Compound	Space group	Method	Remark	Energy of mixing from BaAlGe and BaAlSi in the P-6m2 structure [meV/atom]
Al$_3$Ba$_3$SiGe$_2$	R32	r²SCAN+rVV10	doubtful: it includes the strain energy of another functional's geometry	-0.400